[DD-r2SCAN] monoclinic hafnium(IV) oxide, Y(Hf)–Ti(Hf), in its lowest form at each charge (remark: the pair may not be bound; the supercell may bias an open shell's anisotropy; not checked against measurements): lowest principal elastic dipole moment at charge -3 and EF = Ev (positive sign: defect expands the lattice) = 11.6 eV, second-largest principal value of the elastic dipole tensor Pij at q = -3 with the Fermi level at the valence band edge (positive sign for expansion) = 12.3 eV, largest principal value of the elastic dipole tensor in charge state -3 with the Fermi level at the VBM (positive for lattice expansion) = 26.8 eV
[DD-r2SCAN] wurtzite gallium mononitride, V(Ga)–Be(Ga), in its lowest form at each charge (remark: the pair may not be bound; not checked against measurements): lowest principal elastic dipole moment at charge -3 and EF = Ev (positive sign: defect expands the lattice) = -6.0 eV, second-largest principal value of the elastic dipole tensor Pij at q = -3 with the Fermi level at the valence band edge (positive sign for expansion) = -3.8 eV, largest principal value of the elastic dipole tensor in charge state -3 with the Fermi level at the VBM (positive for lattice expansion) = 1.9 eV